1. gaseous GeMe3(NMe2), name: (dimethylamino)trimethylgermane: ωB97M-V//ωB97X-D3(BJ) (remark: not checked against measurements) vertical ionization energy 7.85 eV, adiabatic IE 7.22 eV
2. gaseous ClO2F, name: fluorodioxochlorine: r2SCAN-D4//ωB97X-D3(BJ) (remark: not checked against measurements) vertical ionization energy 12.64 eV, ionization energy (adiabatic, cation in loosely held pieces) 12.64 eV, vertical first electron affinity 0.12 eV, electron affinity (adiabatic, anion much stretched) 2.37 eV, VDE of the anion (substantial bond elongation) 3.60 eV
3. gaseous SnCl(OH), name: chloro(hydroxo)tin: ωB97M-V//ωB97X-D3(BJ) (remark: not checked against measurements) vertical ionization energy 10.26 eV, adiabatic IE 9.77 eV, vertical first electron affinity 0.82 eV, AEA 1.06 eV, anion vertical electron detachment energy (VEDE) 1.20 eV
4. gaseous RhCp(CO)(PH3), name: carbonyl(cyclopentadienyl)(phosphine)rhodium: ωB97M-V//ωB97X-D3(BJ) (remark: not checked against measurements) vertical ionization energy 7.01 eV, adiabatic IE 6.66 eV, AEA 0.18 eV, anion vertical electron detachment energy (VEDE) 0.97 eV
5. gaseous ZrCl(NMe2), name: chloro(dimethylamido)zirconium: PBE0-D3(BJ)//ωB97X-D3(BJ) (remark: not checked against measurements; a ground state's spin is unsure) vertical ionization energy 6.44 eV, adiabatic IE 6.18 eV, vertical first electron affinity 0.63 eV, AEA 0.70 eV
6. gaseous Si(CH2Ph)(OMe)3, name: (benzyl)trimethoxysilane: B2GP-PLYP-D3(BJ)//ωB97X-D3(BJ) (remark: not checked against measurements) vertical ionization energy 8.58 eV, adiabatic IE 8.02 eV
7. gaseous Si(nPr)(OMe), name: methoxo(propyl)silicon: CCSD(T)//ωB97X-D3(BJ) (remark: not checked against measurements) vertical ionization energy 8.19 eV, adiabatic IE 7.73 eV, AEA 0.17 eV, anion vertical electron detachment energy (VEDE) 0.35 eV
8. gaseous In(MeCp), name: (methylcyclopentadienyl)indium: ωB97M-V//ωB97X-D3(BJ) (remark: not checked against measurements) vertical ionization energy 8.07 eV
9. gaseous Zr(NH2)2, name: diamidozirconium: r2SCAN-D4//ωB97X-D3(BJ) (remark: not checked against measurements; a ground state's spin is unsure; not a one-electron transition, so may not be a spectrum's first strong band) vertical ionization energy 6.10 eV
10. gaseous HfCl3(OtBu), name: (tert-butoxo)trichlorohafnium: ωB97M-V//ωB97X-D3(BJ) (remark: not checked against measurements) vertical ionization energy 10.83 eV, adiabatic IE 9.94 eV, AEA 0.61 eV, anion vertical electron detachment energy (VEDE) 2.01 eV
11. gaseous W(N2), name: (dinitrogen)tungsten: CCSD(T)//ωB97X-D3(BJ) (remark: not checked against measurements; includes a large, rough spin-orbit shift; a ground state's spin is unsure) vertical ionization energy 7.04 eV, adiabatic IE 7.02 eV, vertical first electron affinity 0.59 eV
12. gaseous Sn(vinyl)2, name: divinyltin: r2SCAN-D4//ωB97X-D3(BJ) (remark: not checked against measurements) vertical ionization energy 7.93 eV, adiabatic IE 7.59 eV, vertical first electron affinity 1.08 eV, AEA 1.24 eV, anion vertical electron detachment energy (VEDE) 1.21 eV
13. gaseous BiOF, name: fluorooxobismuth: CCSD(T)//ωB97X-D3(BJ) (remark: not checked against measurements) vertical ionization energy 10.54 eV, adiabatic IE 10.07 eV, vertical first electron affinity 1.43 eV, AEA 1.70 eV, anion vertical electron detachment energy (VEDE) 1.71 eV
14. gaseous BHCl, name: chlorohydridoboron: PBE0-D3(BJ)//ωB97X-D3(BJ) (remark: not checked against measurements) vertical ionization energy 8.85 eV, vertical first electron affinity 0.19 eV, AEA 0.51 eV, anion vertical electron detachment energy (VEDE) 1.09 eV
15. gaseous NbO(NH2)2, name: diamidooxoniobium: PBE0-D3(BJ)//ωB97X-D3(BJ) (remark: not checked against measurements) vertical ionization energy 7.31 eV, adiabatic IE 6.99 eV, vertical first electron affinity 0.41 eV, AEA 0.49 eV, anion vertical electron detachment energy (VEDE) 0.51 eV
16. gaseous GaCl3(OH2), name: aquatrichlorogallium: CCSD(T)//ωB97X-D3(BJ) (remark: not checked against measurements) vertical ionization energy 11.46 eV, adiabatic IE 10.56 eV, vertical first electron affinity 0.30 eV, adiabatic electron affinity (AEA) with the anion as a loose complex of fragments 1.45 eV, vertical photodetachment energy of the anion (loosely associated fragments) 3.60 eV
17. gaseous MoCl4(OiPr), name: tetrachloro(isopropoxo)molybdenum: r2SCAN-D4//ωB97X-D3(BJ) (remark: not checked against measurements) vertical ionization energy 8.28 eV, vertical first electron affinity 2.68 eV, AEA 3.30 eV, anion vertical electron detachment energy (VEDE) 3.47 eV
18. gaseous TaCl5(SMe2), name: pentachloro(dimethyl sulfide)tantalum: ωB97M-V//ωB97X-D3(BJ) (remark: not checked against measurements) vertical ionization energy 10.06 eV, vertical first electron affinity 2.17 eV, AEA 2.51 eV, anion vertical electron detachment energy (VEDE) 2.81 eV
19. gaseous Ga(NH2)2, name: diamidogallium: PBE0-D3(BJ)//ωB97X-D3(BJ) (remark: not checked against measurements) vertical ionization energy 7.88 eV, adiabatic IE 6.62 eV, vertical first electron affinity 0.94 eV, AEA 1.35 eV, anion vertical electron detachment energy (VEDE) 1.69 eV
20. gaseous SiF3(acac), name: (acetylacetonato)trifluorosilane: r2SCAN-D4//ωB97X-D3(BJ) (remark: not checked against measurements) vertical ionization energy 9.79 eV, AIE (cation rearranges) 9.14 eV, vertical first electron affinity 0.80 eV, AEA 1.28 eV, anion vertical electron detachment energy (VEDE) 1.62 eV
21. gaseous BCl(OiPr), name: chloro(isopropoxo)boron: PBE0-D3(BJ)//ωB97X-D3(BJ) (remark: not checked against measurements) vertical ionization energy 8.20 eV, adiabatic IE 6.36 eV, vertical first electron affinity 0.26 eV, adiabatic electron affinity (AEA) with the anion as a loose complex of fragments 0.88 eV, vertical photodetachment energy of the anion (loosely associated fragments) 4.19 eV
22. gaseous SnMe3(NH2), name: amidotrimethyltin: CCSD(T)//ωB97X-D3(BJ) (remark: not checked against measurements) vertical ionization energy 8.92 eV, adiabatic IE 8.23 eV
23. gaseous AsBr3, name: arsenic tribromide: B2GP-PLYP-D3(BJ)//ωB97X-D3(BJ) vertical ionization energy 9.99 eV
24. gaseous SnOF2, name: difluorooxotin: B2GP-PLYP-D3(BJ)//ωB97X-D3(BJ) (remark: not checked against measurements) vertical ionization energy 11.33 eV, adiabatic IE 10.93 eV, vertical first electron affinity 1.80 eV, AEA 2.85 eV, anion vertical electron detachment energy (VEDE) 4.12 eV